{"formula": "ZrSnSe3", "sg": "C2/m", "xc": "r²SCAN+rVV10", "bulk modulus divided by modulus of rigidity": 1.96, "longitudinal wave velocity [km s⁻¹]": 3.12, "transverse sound velocity [km s⁻¹]": 1.72, "mean sound speed [km s⁻¹]": 1.92, "Debye temperature (ΘD) [K]": 186, "minimum lattice thermal conductivity κ_min [W/m·K]": 0.39}